First-principles data

r²SCAN+U run on NbVO₄ [No. 12], (0 1 0)-oriented surface, terminated by a half-occupied layer of NbVO₄, with NbVO₄ beneath finished: surface energy per unit area = 1.0 J/m²
r²SCAN run on beta-MoSi₂ [No. 180], (0001)-oriented surface, MoSi₂-terminated, with MoSi₂ beneath finished: surface energy per unit area = 2.1 J/m²
r²SCAN+rVV10 run on C5H3ClCuNS [P21/c], (10-1) surface, ending in H over SCl, H and C finished: surface energy per unit area = 0.2 J/m²
r²SCAN+rVV10 run on defect chalcopyrite ZnGa₂Te₄, (1 0 0)-oriented surface, terminated by 2 Te, with ZnGa₂ beneath finished: surface energy per unit area = 0.6 J/m²